Calculated properties

According to transition-state theory on HSE06-D3(BJ)//r2SCAN+rVV10, the reaction Ru(EtCp)2 → RuC14H17* + H* (Ru(EtCp)2 = bis(ethylcyclopentadienyl)ruthenium) at a full inhibitor layer of aniline (bound by aniline → C6H6N* + H*; 1.4 per nm²) on dried a-SiO2 substrate with strained Si exposed at the surface and free OH at 1.4 groups/nm² (1.45 nm² cell, gas at 10 Pa) (remark: not checked against measurements; one patch of a glass that a learned potential made; the product can fall back, so it assumes a further step that takes 1 s; the slab has a lower form; with estimated vibrations) has a log10 of the net rate per site in s⁻¹, ignoring competing reactions (150 °C) of -21.7, a log10 of the net rate per site in s⁻¹, ignoring competing reactions (250 °C) of -20.2 and a log10 of the net rate per site in s⁻¹, ignoring competing reactions (350 °C) of -19.5.
According to r2SCAN+rVV10, the reaction [C7H17NO2Si]H* + Hf(NMe2)4 → [C7H17NO2Si]Hf(NMe2)3* + HNMe2 (Hf(NMe2)4 = tetrakis(dimethylamido)hafnium) at a full inhibitor layer of (3-aminopropyl)triethoxysilane (bound by APTES → SiC7H18NO2* + C2H5O*; 1.3 per nm²) on pristine W(110) (1.48 nm² cell) (remark: the reference layer relaxed to a lower form) has a Bader charge of the reacting H atom at the transition state of 0.47 e and a Bader charge of the reacting Hf atom at the transition state of 2.47 e.
At the transition-state theory on rev-vdW-DF2//r2SCAN+rVV10 level, the reaction N-H* + MoF6 → N-MoF5* + HF on TiN(111), with a full layer of NH in the places of the next N (0.93 nm² cell, gas at 10 Pa) (remark: not checked against measurements) shows a Arrhenius activation energy of desorption of the gaseous product (250 °C) of 0.44 eV and a log10 of the rate constant of desorption of the gaseous product in s⁻¹ (250 °C) of 11.3.
At the rev-vdW-DF2//r2SCAN+rVV10 level, the reaction CoCp2 → C10H9Co* + H* (by C-H scission; CoCp2 = bis(cyclopentadienyl)cobalt) at a full inhibitor layer of acetylacetone (enol) (bound by Hacac → C5H7O2* + ½ H2; 2.5 per nm²), less one molecule per cell, on pristine Ru(0001) (1.57 nm² cell) (remark: not checked against measurements) shows a transition-state energy (relative to the separated reactants) of -0.88 eV, an activation barrier (from the adsorbed state) of 0.21 eV, a shift of the transition-state energy by the inhibitor (inhibited less uninhibited surface, each at its best site) of 0.55 eV and a reaction energy (from the separated reactants to the adsorbed products) of -1.27 eV.
According to transition-state theory on rev-vdW-DF2//r2SCAN+rVV10, (cyclopentadienyl)tris(dimethylamido)zirconium adsorbed on a full inhibitor layer of butanethiol (bound by BuSH + OH* → C4H9S* + H2O; 3.3 per nm²) on amorphous HfO2 with 6.7 OH/nm² (1.19 nm² cell, gas at 10 Pa) (remark: not checked against measurements; one patch of a glass that a learned potential made; with estimated vibrations) has a log10 of the equilibrium fractional coverage by the intact molecule, ignoring reactions (250 °C) of -9.4.
At the optB88-vdW//r2SCAN+rVV10 level, the reaction Si-H* + Hf(OiPr)4 → Si-Hf(OiPr)3* + iPrOH (Hf(OiPr)4 = tetraisopropoxohafnium) on Si(100)-(2×1), with one H on each dimer atom (2.36 nm² cell) (remark: r2SCAN+rVV10 missed its lab check on barriers) shows an activation barrier (from the adsorbed state) of 1.16 eV and a transition-state energy (relative to the separated reactants) of 0.12 eV.
According to rev-vdW-DF2//r2SCAN+rVV10, the reaction Co(CO)3(NO) → Co(CO)2(NO)* + CO* on pristine Co(0001) (0.84 nm² cell) (remark: r2SCAN+rVV10 missed its lab check on barriers) has an activation barrier (from the adsorbed state) of 0.08 eV and a transition-state energy (relative to the separated reactants) of -2.48 eV.
According to transition-state theory on optB88-vdW//r2SCAN+rVV10, the reaction C5H14NSi* → CH3* + C4H11NSi* at a full inhibitor layer of (dimethylamino)trimethylsilane (bound by SiMe3(NMe2) → SiC5H14N* + H*; 2.7 per nm²) on clean (111) face of CoSi2 exposing a Si-Co-Si triple layer (1.10 nm² cell) (remark: r2SCAN+rVV10 missed its lab check on layers' densities and losses; faster ways of decomposing weren't searched; the products may lie far above their lowest places; with estimated vibrations) has a log10 of the net rate per site in s⁻¹, ignoring competing reactions (150 °C) of -18.0, a log10 of the net rate per site in s⁻¹, ignoring competing reactions (250 °C) of -12.1, a log10 of the net rate per site in s⁻¹, ignoring competing reactions (350 °C) of -8.1 and a log10 of the net rate per site in s⁻¹, ignoring competing reactions (450 °C) of -5.2.
According to transition-state theory on rev-vdW-DF2//r2SCAN+rVV10, the reaction O-H* + RuCp2 → O-Ru(C5H5)* + CpH (RuCp2 = bis(cyclopentadienyl)ruthenium) on hydroxylated rutile SnO2(110) (4.7 terminal and 4.7 bridging OH per nm²) (1.29 nm² cell, gas at 10 Pa) (remark: this method missed its lab check on sticking probabilities; other bonds change too; sensitive to the slab's thickness) has a log10 of the reverse rate constant in s⁻¹ (250 °C) of 9.3 and a log10 of the reaction probability per collision (250 °C) of -17.1.
According to optB88-vdW//r2SCAN+rVV10, the reaction MoF6 → MoF5* + F* on hydroxylated hexagonal La2O3(0001) (10.0 OH/nm²) (1.20 nm² cell) (remark: r2SCAN+rVV10 missed its lab check on barriers; other bonds change too; the slab has a lower form; the surface has many forms, and lower ones may exist) has a transition-state energy (relative to the separated reactants) of -2.54 eV.
At the r2SCAN+rVV10 level, the reaction [C4H12NSi]* + Hf(NMe2)4 → NMe2* + [C4H12NSi]Hf(NMe2)3* (Hf(NMe2)4 = tetrakis(dimethylamido)hafnium) at a full inhibitor layer of bis(dimethylamino)dimethylsilane (bound by SiMe2(NMe2)2 → SiC4H12N* + C2H6N*; 1.3 per nm²) on distorted bare cubic TaN(100) surface (1.54 nm² cell) (remark: not checked against measurements; from a constrained structure, not a true saddle; its electronic state is in doubt; the ideal slab's distortion is peculiar to this cell) shows a transition-state energy (relative to the separated reactants) of 2.34 eV and an activation barrier (from the adsorbed state) of 3.22 eV.
According to rev-vdW-DF2//r2SCAN+rVV10, H2 adsorbed on Cu2O(100) with 5.6 bridging OH per nm² (a model of copper's native oxide), carrying the product of Mo(cht)(CO)3 → Mo(cht)(CO)2* + CO (1.43 nm² cell) (remark: not checked against measurements; the reference surface relaxed to a lower form) has a molecular adsorption energy (negative if bound) of -0.09 eV.
At the r2SCAN+rVV10 level, H2 adsorbed on a-Ta2O5 (4.7 OH nm⁻²) bearing O-Ru(dmpd)* from O-H* + Ru(dmpd)2 → O-Ru(dmpd)* + Hdmpd (1.27 nm² cell) (remark: one patch of a glass that a learned potential made; the precursor's own reaction is doubtful; the reference surface relaxed to a lower form; the slab has a lower form) shows a change in the cell's dipole moment on adsorption (positive if its positive end points outward) of 0.03 e Å, a zero-point correction to the adsorption energy of 0.17 eV and a harmonic entropy of adsorption (250 °C, 1 bar) of -127 J/(mol K).
At the transition-state theory on rev-vdW-DF2//r2SCAN+rVV10 level, the reaction Hf(NMe2)4 → C8H23HfN4* + H* (by C-H scission; Hf(NMe2)4 = tetrakis(dimethylamido)hafnium) at a full inhibitor layer of aniline (bound by aniline → C6H6N* + ½ H2; 3.9 per nm²) on pristine Cu(100) (1.01 nm² cell, gas at 10 Pa) (remark: not checked against measurements; with estimated vibrations) shows a Arrhenius activation energy of the reaction from the adsorbed state (250 °C) of 1.88 eV, a log10 of the rate constant of the reaction from the adsorbed state in s⁻¹ (250 °C) of -8.3, a log10 of the reverse rate constant in s⁻¹ (250 °C) of 4.9 and a log10 of the reaction probability per collision (250 °C) of -21.9.
At the transition-state theory on r2SCAN+rVV10 level, tricarbonyl(trimethylenemethane)ruthenium adsorbed on a full inhibitor layer of pyridine (bound by pyridine → C5H4N* + H*; 2.0 per nm²), less one molecule per cell, on Mo native oxide, modeled as a-MoO3 with 4.1 OH/nm² (1.46 nm² cell, gas at 10 Pa) (remark: not checked against measurements; one patch of a glass that a learned potential made; with estimated vibrations) shows a log10 of the equilibrium fractional coverage by the intact molecule, ignoring reactions (250 °C) of -6.8.
At the optB88-vdW//r2SCAN+rVV10 level, the reaction [C2H3O2]* + HfCl4 → Cl* + [C2H3O2]HfCl3* at a full inhibitor layer of acetic acid (bound by AcOH + OH* → C2H3O2* + H2O; 4.5 per nm²), less one molecule per cell, on hydroxylated monoclinic ZrO2(-111), with 4.5 bridging OH per nm² (1.33 nm² cell) (remark: not checked against measurements; a higher saddle may lie on the way; an unconfirmed saddle) shows a transition-state energy (relative to the separated reactants) of -1.87 eV and an activation barrier (from the adsorbed state) of 0.29 eV.